Computed values

ZnH2CdO2Cl2 in P3m1 was studied in MACE-MPA-0+D3(BJ) (machine-learned potential), where its Voigt–Reuss–Hill shear modulus equals 14.98 GPa, its isotropic Young's modulus in the Voigt–Reuss–Hill (VRH) scheme equals 40.08 GPa, its c11 equals 92.35 GPa, its c12 equals 50.99 GPa, its c13 equals 18.58 GPa and its c33 equals 46.93 GPa.

Within DFT-r2SCAN, AlB2N3 in P3m1 is found to have a wavenumber of the lowest-lying optical phonon at the Brillouin zone centre (negative if imaginary) of 247.2 1/cm, an average lattice thermal conductivity at 300 K of 107.7 W m⁻¹ K⁻¹, a lattice contribution to the thermal conductivity normal to the c axis at 300 K of 118.3 W m⁻¹ K⁻¹ and an orientation-averaged phonon thermal conductivity at 300 K for isotopically pure material of 114.6 W m⁻¹ K⁻¹.

Y3Au2Si in P4/mmm was studied in DFT-r2SCAN, where its formation energy per atom equals -0.8 eV/atom.

LuY2Cu in P4/mmm was studied in DFT-r2SCAN, where its basal-plane resistivity due to electron-phonon scattering at 300 K equals 74.58 micro-ohm cm, its c-axis resistivity due to electron-phonon scattering at 300 K equals 215.3 micro-ohm cm, its electron-phonon mass enhancement parameter λ equals 0.956 and its electronic mean free path ℓ at 300 K equals 1.626 nm.

RuPt2Cd in P4/mmm was studied in DFT-r2SCAN, where its formation energy per atom equals -0.1 eV/atom.

KSr2O6I in R-3 (under biaxial strain of -1.5% in the (11-20) plane) was studied in DD-RSH-CAM, where its computed minimum direct band gap equals 7.578 eV.

Within DFT-r2SCAN, Ba2Sr2As2O in I4/mmm is found to have a V/N of 30 A^3/atom.

Li2Ag2TiS4 in I-42m was studied in SG4, where its directionally averaged hole effective mass (harmonic mean) equals 0.785 m_0.